Simulation summary

Formula	Symmetry	System	Theory	Result
In2GaAlSe4	#156	carriers: electrons	PBEsol, with HSE06's band energies	electron mobility from full matrix elements, along the best axis 580 cm²/(V s); electron mobility in the basal plane, where the crystal is tetragonal, trigonal or hexagonal 580 cm²/(V s); electron mobility along c, where the crystal is tetragonal, trigonal or hexagonal 420 cm²/(V s); weighted electron mobility, the mobility times the density-of-states mass to the power 3/2 38 cm²/(V s); momentum relaxation time of electrons 54 fs; size of the Seebeck coefficient with 10¹⁸ electrons per cm³, by that model 240 μV/K
ZnH2 (zinc dihydride)	#136	carriers: electrons	PBEsol, with HSE06's band energies	electron mobility from full matrix elements, along the best axis 1400 cm²/(V s); electron mobility in the basal plane, where the crystal is tetragonal, trigonal or hexagonal 690 cm²/(V s); electron mobility along c, where the crystal is tetragonal, trigonal or hexagonal 1400 cm²/(V s); weighted electron mobility, the mobility times the density-of-states mass to the power 3/2 390 cm²/(V s); momentum relaxation time of electrons 150 fs; size of the Seebeck coefficient with 10¹⁸ electrons per cm³, by that model 370 μV/K
GaAlTe2	#186	carriers: electrons	PBEsol, with HSE06's band energies	electron mobility from full matrix elements, along the best axis 210 cm²/(V s); electron mobility in the basal plane, where the crystal is tetragonal, trigonal or hexagonal 210 cm²/(V s); electron mobility along c, where the crystal is tetragonal, trigonal or hexagonal 160 cm²/(V s); weighted electron mobility, the mobility times the density-of-states mass to the power 3/2 130 cm²/(V s); momentum relaxation time of electrons 38 fs; size of the Seebeck coefficient with 10¹⁸ electrons per cm³, by that model 410 μV/K
RbTlO2	#166	carriers: electrons	PBEsol, with HSE06's band energies	electron mobility from full matrix elements, along the best axis 200 cm²/(V s); electron mobility in the basal plane, where the crystal is tetragonal, trigonal or hexagonal 200 cm²/(V s); electron mobility along c, where the crystal is tetragonal, trigonal or hexagonal 130 cm²/(V s); weighted electron mobility, the mobility times the density-of-states mass to the power 3/2 29 cm²/(V s); momentum relaxation time of electrons 31 fs; size of the Seebeck coefficient with 10¹⁸ electrons per cm³, by that model 290 μV/K
GaAlSb2	#115	carriers: electrons	PBEsol, with HSE06's band energies	electron mobility from full matrix elements, along the best axis 1500 cm²/(V s); electron mobility in the basal plane, where the crystal is tetragonal, trigonal or hexagonal 1500 cm²/(V s); electron mobility along c, where the crystal is tetragonal, trigonal or hexagonal 920 cm²/(V s); weighted electron mobility, the mobility times the density-of-states mass to the power 3/2 310 cm²/(V s); momentum relaxation time of electrons 140 fs; size of the Seebeck coefficient with 10¹⁸ electrons per cm³, by that model 380 μV/K
c-trizirconium tetranitride	-	carriers: electrons	PBEsol, with HSE06's band energies	electron mobility from full matrix elements, along the best axis 500 cm²/(V s); weighted electron mobility, the mobility times the density-of-states mass to the power 3/2 250 cm²/(V s); momentum relaxation time of electrons 120 fs; size of the Seebeck coefficient with 10¹⁸ electrons per cm³, by that model 380 μV/K; acoustic phonons' share of the electrons' resistance, to the nearest 5% 10 %; electrons' density-of-states mass on HSE06's bands 0.63 mₑ
Ag2BeGeSe4	#82	carriers: electrons	PBEsol, with HSE06's band energies	electron mobility from full matrix elements, along the best axis 900 cm²/(V s); electron mobility in the basal plane, where the crystal is tetragonal, trigonal or hexagonal 790 cm²/(V s); electron mobility along c, where the crystal is tetragonal, trigonal or hexagonal 900 cm²/(V s); weighted electron mobility, the mobility times the density-of-states mass to the power 3/2 52 cm²/(V s); momentum relaxation time of electrons 81 fs; size of the Seebeck coefficient with 10¹⁸ electrons per cm³, by that model 240 μV/K
MgZnGeO4	#74	carriers: electrons	PBEsol, with HSE06's band energies	electron mobility from full matrix elements, along the best axis 230 cm²/(V s); weighted electron mobility, the mobility times the density-of-states mass to the power 3/2 36 cm²/(V s); momentum relaxation time of electrons 38 fs; size of the Seebeck coefficient with 10¹⁸ electrons per cm³, by that model 290 μV/K; acoustic phonons' share of the electrons' resistance, to the nearest 5% 0.00 %; electrons' density-of-states mass on HSE06's bands 0.30 mₑ